{"formula": "VCoSi(010) surface", "sg": "Pnma, orthorhombic", "case": "film thickness 7.0 Å", "xc": "DFT (PBEsol)", "surface formation energy [J m⁻²]": 3.34}
{"formula": "Ti2Ni2GeSi(100) surface", "sg": "Pmn21, orthorhombic", "case": "film thickness 3.6 Å", "xc": "DFT-LDA", "valence band maximum below the vacuum level [eV]": 4.74}
{"formula": "AsP", "sg": "Cmc21, orthorhombic", "xc": "DFT-LDA", "remark": "doubtful: it includes the strain energy of another functional's geometry", "alloy formation energy referenced to the Cmce phases of phosphorus and arsenic [meV per atom]": 43.36}
{"formula": "L10 NiFe", "sg": "P4/mmm", "case": "(101) surface, 12.1 Å film", "xc": "RPBE", "vacuum work function [eV]": 4.59}
{"formula": "Hf2Zr2CN3", "sg": "R-3m, rhombohedral", "xc": "r2SCAN meta-GGA", "unit-cell edge length a [Å]": 3.240, "cell length c [Å]": 31.75}
{"formula": "rhombohedral BiI3", "sg": "R-3, rhombohedral", "case": "two-dimensional crystal, 1 monolayer", "xc": "PBE+D3(BJ)", "CBM effective mass [mₑ]": 0.37}
{"formula": "TiGeSi", "sg": "C2/c, monoclinic", "xc": "DFT (PBEsol)", "V/N [Å^3/atom]": 14.6}
{"formula": "CaCd2C3N6(010) surface", "sg": "C2/m, monoclinic", "case": "film thickness 10.7 Å", "xc": "r2SCAN meta-GGA", "valence band maximum below the vacuum level [eV]": 5.49}